First-principles data

r²SCAN predicts that monoclinic As1 Mg6 Pb1 Pd8 in P2/m has a formation energy per atom of -0.61 eV per atom. r²SCAN gives monoclinic Ag3 Cd2 Ge2 Li1 S4 Se4 in C2 a formation energy per atom of -0.53 eV per atom. rMS-RPBEl predicts that tetragonal Ba1 Mn4 P4 Y1 in P4/mmm (remark: doubtful) has a formation energy per atom of -0.84 eV per atom. PBEsol predicts that monoclinic Ca1 F1 Se1 in C2/m has a formation energy per atom of -2.44 eV per atom. LDA gives orthorhombic Cd3 Ga1 Sr4 in Pmm2 a formation energy per atom of -0.36 eV per atom. r2SCAN+rVV10 gives BaTaO2 in C2/m (remark: doubtful: it includes the strain energy of another functional's geometry) a formation energy per atom of -2.05 eV per atom. BEEF-vdW gives trigonal S1 Se2 Te3 Zr3 in P3m1 a formation energy per atom of -1.15 eV per atom. PET-OMat-S (machine-learned potential) gives orthorhombic Co4 Pt2 Ta1 Ti1 in Pmm2 a formation energy per atom of -0.43 eV per atom. vdW-DF-cx gives BiNiO3 in R3c (remark: doubtful: it includes the strain energy of another functional's geometry) a formation energy per atom of -1.22 eV per atom. rev-vdW-DF2 predicts that trigonal S1 Se7 V2 W2 in P3m1 has a formation energy per atom of -0.67 eV per atom. optB88-vdW gives SrPtSn2Ge in I4mm (remark: doubtful: it includes the strain energy of another functional's geometry) a formation energy per atom of -0.63 eV per atom. LDA gives rhombohedral Hf2 O6 Sn1 Zn1 in R3 (remark: doubtful: it includes the strain energy of another functional's geometry) a formation energy per atom of -2.78 eV per atom.